Computed values

When the vacancy-Si pair ($\mathrm{V_{Ge}}$–$\mathrm{Si_{Ge}}$) in rutile GeO$_{2}$ (P4$_{2}$/mnm, #136) (charge -2, spin 1, about C1 symmetry, nucleus: O with 2 Ge at 1.90 to 1.91 Å, with the most spin) is calculated with r2SCAN on HSE06 geometries, the net spin on the atom (in its Voronoi cell) is 0.801 electrons.
We ran PW6B95-D3(BJ)//ωB97X-D3(BJ) on the vapor-phase ligand metathesis of WHCl$_{4}$ with AlH$_{3}$ giving WH$_{2}$Cl$_{3}$ and AlH$_{2}$Cl (remark: not checked against measurements; a structure keeps a stray imaginary mode; strong spin-orbit coupling is left out) and found that its reaction enthalpy at 298 K is -81.2 kJ/mol.
We ran GGA-PBEsol on an adsorbed rhenium cluster of 4 atoms on clean GaN(10$\bar{1}$0) (minimum-energy configuration found, non-reacted with the surface) (remark: the same calculation in r2SCAN+rVV10 missed its lab check; rests on an intact structure that is metastable against reacting with the surface) and found that its binding energy per atom against isolated adatoms (positive if bound) is 1.76 eV, its energy to detach one atom as an isolated adatom is 2.82 eV and its energy to split into adsorbed clusters of 2 and 2 atoms is 2.58 eV.
We ran HISS on interstitial O near the Al$_{2}$O$_{3}$/Ge(001) interface (6.3 Å into the amorphous Al2O3 from interface 2, the lower (001) face of Ge against Al2O3, bonded to 1 Al + 1 O at charge 0) (remark: one site in one model; shallow levels aren't counted) and found that its stable charge across the gap of Ge is 0.00 e.